First-principles data

With r2SCAN+rVV10, we obtain for K6CoS4 (P6_3mc) a u_rms,∥c(K, 298 K) of 0.153 Å, a u_rms of K perpendicular to c at 298 K of 0.143 Å, a u_rms,∥c(Co, 298 K) of 0.118 Å, a u_rms of Co perpendicular to c at 298 K of 0.108 Å, a u_rms,∥c(S, 298 K) of 0.128 Å and a u_rms of S perpendicular to c at 298 K of 0.122 Å. Calculations on NaGdCoWO6 (P21) with r2SCAN+U and HSE06 yield a vibrational frequency with the highest IR intensity of 357 cm⁻¹, a highest infrared intensity among the vibrational modes of 974 km/mol, a ΣI_IR of 9513 km/mol and a frequency of the highest polar LO mode of 886 cm⁻¹. Calculations on SrV2O6 (C2/c) with r2SCAN meta-GGA (remark: without LO-TO splitting) yield a highest phonon wavenumber at q = 0 (without LO–TO splitting) of 986 cm⁻¹. With r2SCAN + SOC, we obtain for electrons in AlAsO4 (P3121) a Seebeck coefficient (1e+18 cm⁻³ doping, 900 K) of -548 uV/K, a Seebeck coefficient (1e+19 cm⁻³ doping, 900 K) of -352 uV/K and a Seebeck coefficient (1e+20 cm⁻³ doping, 900 K) of -168 uV/K. With r2SCAN meta-GGA, we obtain for La3MnFeS7 (P63) a single-axis rms displacement u_rms (La, 0 K) of 0.038 Å, a single-axis rms displacement u_rms (Mn, 0 K) of 0.050 Å, a single-axis rms displacement u_rms (Fe, 0 K) of 0.045 Å and a single-axis rms displacement u_rms (S, 0 K) of 0.053 Å. With HSE06 hybrid DFT, we obtain for Zn 2p3/2 core-level photoemission in kesterite Ag2ZnSiSe4 a core-level binding energy referenced to the VBM of 1018.44 eV. With r2SCAN meta-GGA, we obtain for Ba2Sn3O8 (C2/m) (at 300 K) a frequency at 50% cumulative lattice thermal conductivity of 50 cm⁻¹ and a frequency at 90% cumulative lattice thermal conductivity of 140 cm⁻¹. Calculations on La5GaSe8 (I-4) with r2SCAN meta-GGA yield a powder SHG coefficient of 9.02 pm/V, a largest second-harmonic generation d coefficient for all-parallel polarisations of 12.3 pm/V and a Miller's delta of 0.017 pm/V.